When C13H10ClNO (No. 2) is calculated with r2SCAN+rVV10, the electrons per atom (filled shells, C 2p) is 2.8, the band centre from the valence band top (filled shells, C 2p) is -4.74 eV, the electrons per atom (filled shells, H 1s) is 0.7, the band centre from the valence band top (filled shells, H 1s) is -5.89 eV, the electrons per atom (filled shells, O 2p) is 4.7 and the band centre from the valence band top (filled shells, O 2p) is -3.09 eV.
We ran r2SCAN+rVV10 on Cs3AuO (No. 194) and found that its electrons per atom (filled shells, Cs 5p) is 5.9, its band centre from the valence band top (filled shells, Cs 5p) is -8.43 eV, its electrons per atom (filled shells, Au 5d) is 10, its band centre from the valence band top (filled shells, Au 5d) is -2.66 eV, its electrons per atom (filled shells, O 2p) is 5.4 and its band centre from the valence band top (filled shells, O 2p) is -0.19 eV.
When Sr6Cu2N (P21/c) is calculated with DFT-r2SCAN, the electrons per atom (filled shells, Cu 3d) is 9.9, the band centre from the Fermi level (filled shells, Cu 3d) is -2.75 eV, the electrons per atom (filled shells, N 2p) is 4.9 and the band centre from the Fermi level (filled shells, N 2p) is -2.19 eV.
When Rh5Cu2SiB2 (No. 127) is calculated with DFT-r2SCAN, the electrons per atom (filled shells, Rh 4d) is 8.3, the band centre from the Fermi level (filled shells, Rh 4d) is -3.03 eV, the electrons per atom (filled shells, Cu 3d) is 9.7, the band centre from the Fermi level (filled shells, Cu 3d) is -2.07 eV, the electrons per atom (filled shells, Si 3p) is 2.7 and the band centre from the Fermi level (filled shells, Si 3p) is -4.77 eV.
We ran r2SCAN+rVV10 on Rb2NaScBi2 (No. 72) and found that its electrons per atom (filled shells, Rb 4p) is 6.0, its band centre from the valence band top (filled shells, Rb 4p) is -12.10 eV, its electrons per atom (filled shells, Sc 3d) is 1.6, its band centre from the valence band top (filled shells, Sc 3d) is -1.11 eV, its electrons per atom (filled shells, Bi 6s) is 1.8 and its band centre from the valence band top (filled shells, Bi 6s) is -9.79 eV.
We ran DFT-r2SCAN on La3Zn2Al9 (Immm) and found that its electrons per atom (filled shells, Al 3p) is 2.2 and its band centre from the Fermi level (filled shells, Al 3p) is -3.09 eV.
We ran DFT-r2SCAN on La6In5Sn (Immm) and found that its electrons per atom (filled shells, La 5d) is 2.2, its band centre from the Fermi level (filled shells, La 5d) is -1.91 eV, its electrons per atom (filled shells, La 4f) is 0.1, its band centre from the Fermi level (filled shells, La 4f) is -1.15 eV, its electrons per atom (filled shells, In 5s) is 1.2 and its band centre from the Fermi level (filled shells, In 5s) is -5.49 eV.
When GdCu2O4 (No. 88) is calculated with DFT-r2SCAN, the electrons per atom (filled shells, O 2p) is 5.0 and the band centre from the valence band top (filled shells, O 2p) is -3.46 eV.
We ran DFT-r2SCAN on MgRh2Pt (No. 74) and found that its electrons per atom (filled shells, Rh 4d) is 8.4, its band centre from the Fermi level (filled shells, Rh 4d) is -2.54 eV, its electrons per atom (filled shells, Pt 5d) is 9.0 and its band centre from the Fermi level (filled shells, Pt 5d) is -3.64 eV.
When Ca4CuAgN2 (No. 38) is calculated with DFT-r2SCAN, the electrons per atom (filled shells, Cu 3d) is 9.9, the band centre from the Fermi level (filled shells, Cu 3d) is -2.48 eV, the electrons per atom (filled shells, Ag 4d) is 9.9, the band centre from the Fermi level (filled shells, Ag 4d) is -5.01 eV, the electrons per atom (filled shells, N 2p) is 4.8 and the band centre from the Fermi level (filled shells, N 2p) is -1.68 eV.
We ran r2SCAN+rVV10 on LiAc6Si2S14 (No. 143) and found that its electrons per atom (filled shells, Ac 6d) is 1.8, its electrons per atom (filled shells, Ac 5f) is 0.5, its band centre from the Fermi level (filled shells, Ac 5f) is -2.40 eV, its electrons per atom (filled shells, Si 3p) is 2.2, its electrons per atom (filled shells, S 3p) is 4.6 and its band centre from the Fermi level (filled shells, S 3p) is -1.74 eV.
We ran r2SCAN+rVV10 on MgSb2 (Immm) and found that its electrons per atom (filled shells, Sb 5s) is 1.8, its band centre from the Fermi level (filled shells, Sb 5s) is -9.16 eV, its electrons per atom (filled shells, Sb 5p) is 3.7 and its band centre from the Fermi level (filled shells, Sb 5p) is -2.90 eV.
We ran DFT-r2SCAN on K4V2O3(SO4)4 (No. 2) and found that its electrons per atom (filled shells, O 2p) is 4.8 and its band centre from the valence band top (filled shells, O 2p) is -2.75 eV.
We ran DFT-r2SCAN on PtAlTaO6 (No. 102) and found that its electrons per atom (filled shells, O 2p) is 5.0 and its band centre from the valence band top (filled shells, O 2p) is -3.70 eV.
When Sc4Mn2Ga3C3 (No. 15) is calculated with DFT-r2SCAN, the electrons per atom (filled shells, Sc 3d) is 1.8, the electrons per atom (filled shells, Mn 3d) is 5.6, the band centre from the Fermi level (filled shells, Mn 3d) is -2.47 eV, the electrons per atom (filled shells, Ga 4s) is 1.2, the band centre from the Fermi level (filled shells, Ga 4s) is -6.02 eV and the electrons per atom (filled shells, Ga 4p) is 2.3.
We ran DFT-r2SCAN on SrCuAlSi2 (No. 119) and found that its electrons per atom (filled shells, Cu 3d) is 9.7, its band centre from the Fermi level (filled shells, Cu 3d) is -3.74 eV, its electrons per atom (filled shells, Al 3p) is 2.2, its band centre from the Fermi level (filled shells, Al 3p) is -4.88 eV, its electrons per atom (filled shells, Si 3p) is 3.4 and its band centre from the Fermi level (filled shells, Si 3p) is -3.66 eV.